## Sn(NMe2)4 adsorbed on β-Si3N4(0001) with 6.0 NH2 and 6.0 NH per nm², molecular adsorption, coverage 0.67 nm⁻²
r2SCAN+rVV10 results
surface distortion energy: 0.04 eV
adsorbate preparation energy: 0.12 eV
interaction energy of adsorbate and substrate frozen in their adsorbed geometries: -1.07 eV
adsorption energy contribution from nonlocal vdW correlation: -0.58 eV

## AlEt3 adsorbed on bare θ-TaN(0001), ending in Ta, molecular adsorption, coverage 1.12 nm⁻²
r2SCAN+rVV10 results
remark: the surface is metastable, as it has a lower form
surface distortion energy: 0.19 eV
adsorbate preparation energy: 0.68 eV
interaction energy of adsorbate and substrate frozen in their adsorbed geometries: -3.93 eV
adsorption energy contribution from nonlocal vdW correlation: -0.83 eV

## SiF$_{4}$/TiN(100), clean surface, molecular adsorption, coverage 0.86 nm⁻²
r2SCAN+rVV10 results
surface distortion energy: 0.51 eV
adsorbate preparation energy: 4.01 eV
interaction energy of adsorbate and substrate frozen in their adsorbed geometries: -6.33 eV
adsorption energy contribution from nonlocal vdW correlation: -0.38 eV
ΔZPVE upon adsorption: 0.02 eV
highest harmonic vibrational frequency of the adsorbate: 898 cm^-1

## SiH(NMe2)3 adsorbed on bare W(110), molecular adsorption, coverage 0.88 nm⁻²
r2SCAN+rVV10 results
remark: at best metastable, as a reacted form is lower in r2SCAN+rVV10
surface distortion energy: 0.41 eV
adsorbate preparation energy: 3.04 eV
interaction energy of adsorbate and substrate frozen in their adsorbed geometries: -5.73 eV
adsorption energy contribution from nonlocal vdW correlation: -1.18 eV

## hexafluoroacetylacetone (enol) adsorbed on amorphous InGaZnO4 with 6.9 OH per nm², molecular adsorption, coverage 0.86 nm⁻²
r2SCAN+rVV10 results
remark: one small patch, and a learned potential made the glass; the surface is metastable, as it has a lower form; at best metastable, as a reacted form is lower in r2SCAN+rVV10; a bond of the surface opens
surface distortion energy: 2.76 eV
adsorbate preparation energy: 2.54 eV
interaction energy of adsorbate and substrate frozen in their adsorbed geometries: -6.65 eV
adsorption energy contribution from nonlocal vdW correlation: -0.58 eV

## atomic Cl adsorbed on α-cristobalite SiO2(101) with 4.9 OCH3 per nm², coverage of 0.61 nm⁻²
r2SCAN+rVV10 results
remark: at best metastable, as a reacted form is lower in r2SCAN+rVV10
surface distortion energy: 0.66 eV
interaction energy of adsorbate and substrate frozen in their adsorbed geometries: -1.36 eV
adsorption energy contribution from nonlocal vdW correlation: -0.11 eV
ΔZPVE upon adsorption: 0.02 eV
highest harmonic vibrational frequency of the adsorbate: 235 cm^-1

## NO on clean Ni(111), molecular adsorption, coverage 1.20 nm⁻²
r2SCAN+rVV10 results
surface distortion energy: 0.10 eV
adsorbate preparation energy: 0.15 eV
interaction energy of adsorbate and substrate frozen in their adsorbed geometries: -2.80 eV
adsorption energy contribution from nonlocal vdW correlation: -0.17 eV
ΔZPVE upon adsorption: 0.06 eV
highest harmonic vibrational frequency of the adsorbate: 1521 cm^-1

## GaEt3 adsorbed on Si(100)-(2×1), with one OH and one H on each dimer, and every OH on the same side of the row, molecular adsorption, coverage 0.85 nm⁻²
r2SCAN+rVV10 results
surface distortion energy: 0.10 eV
adsorbate preparation energy: 0.17 eV
interaction energy of adsorbate and substrate frozen in their adsorbed geometries: -1.28 eV
adsorption energy contribution from nonlocal vdW correlation: -0.45 eV

## MeSH adsorbed on Ru(0001), with a full layer of H in fcc hollows, coverage 0.99 per nm², intact
r2SCAN+rVV10 results
surface distortion energy: 0.20 eV
adsorbate preparation energy: 0.01 eV
interaction energy of adsorbate and substrate frozen in their adsorbed geometries: -0.61 eV
adsorption energy contribution from nonlocal vdW correlation: -0.31 eV
ΔZPVE upon adsorption: 0.05 eV
highest harmonic vibrational frequency of the adsorbate: 3142 cm^-1

## HBr on clean Ta(110), molecular adsorption, coverage 0.81 nm⁻²
r2SCAN+rVV10 results
remark: at best metastable, as a reacted form is lower in r2SCAN+rVV10
surface distortion energy: 0.08 eV
adsorbate preparation energy: 0.01 eV
interaction energy of adsorbate and substrate frozen in their adsorbed geometries: -0.53 eV
adsorption energy contribution from nonlocal vdW correlation: -0.18 eV
ΔZPVE upon adsorption: 0.03 eV
highest harmonic vibrational frequency of the adsorbate: 2332 cm^-1

## SiMe3Cl adsorbed on bare α-MoO3(010), coverage 0.77 per nm², intact
r2SCAN+rVV10 results
remark: at best metastable, as a reacted form is lower in r2SCAN+rVV10
surface distortion energy: 0.02 eV
adsorbate preparation energy: 0.01 eV
interaction energy of adsorbate and substrate frozen in their adsorbed geometries: -0.38 eV
adsorption energy contribution from nonlocal vdW correlation: -0.28 eV

## Co(EtCp)2 adsorbed on hydroxylated α-Al2O3(0001), with 15.3 bridging OH per nm², molecular adsorption, coverage 0.73 nm⁻²
r2SCAN+rVV10 results
surface distortion energy: 0.02 eV
adsorbate preparation energy: 0.05 eV
interaction energy of adsorbate and substrate frozen in their adsorbed geometries: -1.07 eV
adsorption energy contribution from nonlocal vdW correlation: -0.63 eV

## HfCl$_{4}$ on chlorinated r-TiO$_{2}$(110) with terminal and bridging Cl densities of 2.6 and 2.6 nm⁻², molecular adsorption, coverage 0.87 nm⁻²
r2SCAN+rVV10 results
surface distortion energy: 1.09 eV
adsorbate preparation energy: 2.35 eV
interaction energy of adsorbate and substrate frozen in their adsorbed geometries: -4.50 eV
adsorption energy contribution from nonlocal vdW correlation: -0.61 eV
ΔZPVE upon adsorption: 0.03 eV
highest harmonic vibrational frequency of the adsorbate: 383 cm^-1

## trisilylamine adsorbed on bare β-Ga2O3(010), molecular adsorption, coverage 0.73 nm⁻²
r2SCAN+rVV10 results
remark: the surface is metastable, as it has a lower form; at best metastable, as a reacted form is lower in r2SCAN+rVV10
surface distortion energy: 1.48 eV
adsorbate preparation energy: 2.60 eV
interaction energy of adsorbate and substrate frozen in their adsorbed geometries: -6.27 eV
adsorption energy contribution from nonlocal vdW correlation: -0.54 eV

## SiCl4 adsorbed on amorphous HfO2 with 6.7 F per nm², coverage 0.84 per nm², intact
r2SCAN+rVV10 results
remark: one small patch, and a learned potential made the glass; the surface is metastable, as it has a lower form; at best metastable, as a reacted form is lower in r2SCAN+rVV10
surface distortion energy: 0.05 eV
adsorbate preparation energy: 0.03 eV
interaction energy of adsorbate and substrate frozen in their adsorbed geometries: -0.84 eV
adsorption energy contribution from nonlocal vdW correlation: -0.43 eV
ΔZPVE upon adsorption: 0.02 eV
highest harmonic vibrational frequency of the adsorbate: 641 cm^-1

## acetic acid adsorbed on GaN(0001), with OH on three in four of the top Ga atoms and H2O on the rest, molecular adsorption, coverage 0.95 nm⁻²
r2SCAN+rVV10 results
remark: the slab has an unscreened polarization field; the surface is metastable, as it has a lower form
surface distortion energy: 0.31 eV
adsorbate preparation energy: 0.11 eV
interaction energy of adsorbate and substrate frozen in their adsorbed geometries: -1.28 eV
adsorption energy contribution from nonlocal vdW correlation: -0.24 eV